Computed values

PbBiO(PO4) (C2/m), element: O, temperature: 1200, vacancies: 2 | PET-MAD, by classical dynamics (remark: an upper limit) | log10 of O's tracer diffusion coefficient (or its upper limit) at 1200 K with 2% of its sites empty, in dynamics under a universal potential -7.33 cm²/s | log10 of O's ionic conductivity (or its upper limit) at 1200 K with 2% of its sites empty, in dynamics under a universal potential -1.94 S/cm